{"compound": "polar orthorhombic HfO₂ (space group Pca2_1) with 12.5% of the cations replaced by Y and 6.25% by W", "system": "stress-free, one quasi-random Hf26Y4W2O64 cell, uniform polarization reversal with the polar and spacer layers swapping roles", "method": "HSE06 on r2SCAN+rVV10 geometries", "remark": "another path to the same state is lower", "computed electronic band gap (at the transition state) [eV]": 4.10}